Computed values

formula  space group  theory  highest spin magnetic moment among all atomic sites [μB]
Eu1 Li3 Ni5 Pt3  R3m, rhombohedral  PBE+U  6.690